When a (11-20)-oriented SrHgPb surface (P63mc) (5.0 Å film) is calculated with PBEsol, the ionization potential is 3.3 eV.

We ran r2SCAN on a (010)-oriented Sc2InAl2N5 surface (Imm2) (4.4 Å film) and found that its ionization potential is 4.2 eV.

When a sheet of Li2H6PtO6 (P-3) (1 layer) is calculated with LDA, the ionization potential is 4.8 eV.

When a (110)-oriented PbClBr surface (Pnma) (3.9 Å film) is calculated with PBEsol, the ionization potential is 6.8 eV.

When a (001)-oriented Ba3GeO surface (Pnma) (11.2 Å film) is calculated with HISS, the ionization potential is 1.8 eV.

We ran HSE06 on a (100)-oriented AcOCl surface (P4/nmm) (6.3 Å film) and found that its ionization potential is 5.8 eV.

When chlorine replacing sulfur (site 4 of 4) in a sheet of Hf3TiS4Se4 (1 in 12) is calculated with HSE06, the ionization potential is 5.7 eV.

We ran HISS on a (10-10)-oriented BaTlSb surface (P63mc) (16.7 Å film) and found that its ionization potential is 3.5 eV.

We ran HSE06+D3(BJ) on a sheet of WSTe (Imm2) (1 layer) and found that its ionization potential is 5.3 eV.

We ran HSE06 on a (010)-oriented Pb3S2Se surface (P21/m) (6.0 Å film) and found that its ionization potential is 4.8 eV.

When a (100)-oriented slab of Na2Tl3Br5 (about 13 Å thick (on the ordered crystal's own axes), with Ag for the outermost Tl) is calculated with HSE06, the ionization potential is 7.2 eV.

We ran HISS+SOC on a (11-20)-oriented SrSn2As2 surface (R-3m) (8.4 Å film) and found that its ionization potential is 4.2 eV.

When a (100)-oriented SrAgTaS4 surface (P21/m) (11.8 Å film) is calculated with WC, the ionization potential is 5.8 eV.

We ran PBEsol on a freestanding sheet of ScSbSeTe2 and found that its ionization potential is 5.2 eV.

We ran HISS on the (010) surface of CsPbAs (R3m) (6.5 Å film) and found that its ionization potential is 3.3 eV.

We ran r2SCAN on a (010)-oriented CaNb2O6 surface (C2/m) (5.7 Å film) and found that its ionization potential is 6.8 eV.